ordered Ba0.5Ca0.5Mg0.5Zn0.5 in F-43m
functional: r²SCAN
states at the Fermi level per eV per atom of its element (Ba 5d): 1.44
states at the Fermi level per eV per atom of its element (Ca 3d): 0.51
states at the Fermi level per eV per atom of its element (Zn 3d): 0.005

Zr6AgAu in Pm-3
functional: r²SCAN
states at the Fermi level per eV per atom of its element (Zr 4d): 1.29
states at the Fermi level per eV per atom of its element (Ag 4d): 0.12
states at the Fermi level per eV per atom of its element (Au 5d): 0.14